DFT results

1. La2Ni3ZnGa4 [P-4m2]: r2SCAN meta-GGA states at the Fermi level 0.77 per eV per atom
2. monoclinic dysprosium iodate [P2$_1$/c]: r²SCAN shifted to the HSE06 gap refractive index at 589 nm (along b) 1.97, refractive index at 589 nm (at 40° from c) 2.02, refractive index at 589 nm (at 49° from a) 2.07
3. Rb4AgCd3F12 [Im-3m]: r2SCAN meta-GGA energy above hull 19 meV/atom, cohesive energy 3.51 eV/atom, density 4.91 g/cm³
4. triclinic C$_7$H$_7$BrN$_2$O [P-1]: r²SCAN+rVV10 elastic constant (C11) 20.6 GPa, elastic constant (C12) 8.1 GPa, elastic constant (C13) 8.8 GPa, elastic constant (C22) 36.6 GPa, elastic constant (C23) 12.6 GPa, elastic constant (C33) 20.2 GPa
5. monoclinic K$_2$Po$_3$Ti [C2/c]: r²SCAN+rVV10 energy above hull 13 meV/atom, cohesive energy 3.17 eV/atom, density 5.48 g/cm³, formation energy with spin-orbit coupling -0.747 eV/atom
6. tetragonal AlAu$_2$BaZn [I-4m2]: r2SCAN meta-GGA states at the Fermi level 0.47 per eV per atom
7. tetragonal Ag$_2$LiSe$_4$V [I-42m]: HSE06 hybrid DFT calculated band gap 0.86 eV
8. orthorhombic Ga$_2$IrSc [Cmcm]: r2SCAN meta-GGA plasma frequency 4.80 eV, rms Fermi velocity 5.23 ×10⁵ m/s, resistivity times mean free path 11.8 ×10⁻¹⁶ Ω m², lowest plasma frequency 4.41 eV, highest plasma frequency 5.35 eV, resistivity times mean free path along best axis 9.84 ×10⁻¹⁶ Ω m²
9. monoclinic AsBPbS$_4$ [P2$_1$]: r²SCAN+rVV10 field gradient Vzz (As) -15.0 ×10²¹ V/m², field gradient's asymmetry (As) 0.14, quadrupole coupling size (As) 113 MHz, highest NQR line (As) 56.7 MHz
10. orthorhombic AlRu$_2$Sc$_2$ [Immm]: r2SCAN meta-GGA states at the Fermi level per eV per atom of its element (Sc 3d) 0.38, states at the Fermi level per eV per atom of its element (Ru 4d) 0.83, states at the Fermi level per eV per atom of its element (Al 3p) 0.26
11. CaYPdCu [Amm2]: r2SCAN meta-GGA states at the Fermi level 0.62 per eV per atom
12. hexagonal Co$_2$Ga$_3$Y [P6/mmm]: r2SCAN meta-GGA states at the Fermi level per eV per atom of its element (Y 4d) 0.41, states at the Fermi level per eV per atom of its element (Co 3d) 0.80, states at the Fermi level per eV per atom of its element (Ga 4s) 0.013, states at the Fermi level per eV per atom of its element (Ga 4p) 0.17
13. BaMg2Ge2 [P4/nmm]: r2SCAN meta-GGA mean Bader charge (Ba) 1.20 e, mean Bader charge (Mg) 1.49 e, mean Bader charge (Ge) -2.09 e
14. YAgOS [R-3m]: r2SCAN meta-GGA electron density of states mass 0.47 m_e, effective density of conduction states at 300 K 8e+18 per cm³, distance to the next conduction band 2.12 eV, hole mass 1.5 m_e, hole density of states mass 3.2 m_e, effective density of valence states at 300 K 1.4e+20 per cm³
15. Pu2Br4F [R-3m]: r²SCAN+U unscreened plasma energy of free electrons 0.34 eV, lowest plasmon 0.26 eV, interband onset 2.65 eV, width of clear window above plasmon 2.40 eV, sunlight absorbed by an opaque piece 87 %, daylight through a 10 nm film 92 %
16. Au5In2Ge2 [C2/m]: r2SCAN meta-GGA permittivity at 633 nm (ε1) -16, permittivity at 633 nm (ε2) 21
17. monoclinic Cd$_2$Na$_3$O$_6$Tc [C2/m]: r2SCAN meta-GGA magnetic moment 0.00 μB per atom
18. Mg4In5Sn [P4/mmm]: r2SCAN meta-GGA reflectance (450 nm) 85 %, reflectance (550 nm) 88 %, reflectance (633 nm) 89 %, reflectance (650 nm) 89 %
19. monoclinic C$_{13}$H$_{18}$N$_2$O$_4$ [Cc]: r²SCAN+rVV10 shear modulus 4.4 GPa, Young's modulus 11.7 GPa, Poisson ratio 0.34, density 1.36 g/cm³, hydrostatic bulk modulus 11.3 GPa, universal anisotropy index 4.6
20. tetragonal Al$_4$Au$_3$MgY$_2$ [P-4m2]: r2SCAN meta-GGA absorption of a small sphere in water (400 to 700 nm) 20 μm²/μm³, absorption of a small sphere in water (700 to 1350 nm) 7.9 μm²/μm³
21. monoclinic CoO$_5$SrTe [C2/c]: HSE06 hybrid DFT calculated band gap 2.77 eV
22. orthorhombic CCr$_3$P [Cmcm]: r2SCAN meta-GGA elastic constant (C11) 207 GPa, elastic constant (C12) 84.0 GPa, elastic constant (C13) 61.4 GPa, elastic constant (C22) 240 GPa, elastic constant (C23) 74.7 GPa, elastic constant (C33) 368 GPa
23. CaCu3Al2 [Cmmm]: r2SCAN meta-GGA mean Bader basin volume (Ca) 13.3 Å³, mean Bader basin volume (Cu) 18.6 Å³, mean Bader basin volume (Al) 13.6 Å³
24. Na6Fe2(CO3)4(SO4) [Fddd]: HSE06 hybrid DFT calculated band gap 4.13 eV